{"formula": "PaOSCl", "sg": "R3m", "xc": "r2SCAN+rVV10", "me* in the ab plane [m_e]": 4.5}
{"formula": "KAuO2", "sg": "Pmmm", "xc": "r2SCAN shifted to the HSE06 gap", "index of refraction for a-polarized light (589 nm)": 2.37, "index of refraction for b-polarized light (589 nm)": 1.78, "refractive index nc at 589 nm": 2.16}
{"formula": "Sr7SnP6", "sg": "Ibam", "xc": "r2SCAN+rVV10 shifted to the HSE06 gap", "index of refraction for a-polarized light (589 nm)": 3.30, "index of refraction for b-polarized light (589 nm)": 3.21, "refractive index nc at 589 nm": 2.95}
{"formula": "Pd2PtAgAu4", "sg": "P4/mmm", "xc": "DFT-r2SCAN", "number of electrons in occupied 5d states per Au atom": 9.7, "mean energy of the filled gold 5d states measured from the Fermi level [eV]": -4.12}
{"formula": "ZrSnSe2S2", "sg": "Pmn21", "xc": "r2SCAN+rVV10", "electron effective mass parallel to the layers [m_e]": 0.38, "density of states effective mass for electrons [m_e]": 1.4, "effective conduction band density of states (300 K) [cm⁻³]": 3.9e+19, "ΔE to next CB [eV]": 0.00, "hole mass [m_e]": 0.90, "in-plane hole mass [m_e]": 3.1}
{"formula": "FeV3O8", "sg": "C2", "xc": "r2SCAN+U", "density of states effective mass for electrons [m_e]": 1.7, "effective conduction band density of states (300 K) [cm⁻³]": 5.4e+19, "gap to the next-higher conduction band in the same spin channel [eV]": 0.01, "energy separation to the opposite-spin conduction band minimum [eV]": 0.89, "hole mass [m_e]": 1.2, "hole DOS mass mdh [m_e]": 0.83}
{"formula": "Ca4IrPt", "sg": "C2/c", "xc": "DFT-r2SCAN", "calcium 3d density of states at the Fermi energy per eV per calcium atom": 0.29, "iridium 5d density of states at the Fermi energy per eV per iridium atom": 0.21, "platinum 5d density of states at the Fermi energy per eV per platinum atom": 0.075}
{"formula": "VO2", "sg": "C2/m", "xc": "r2SCAN+U", "mean V spin magnetic moment including the spin polarization it induces [Bohr magnetons]": 1}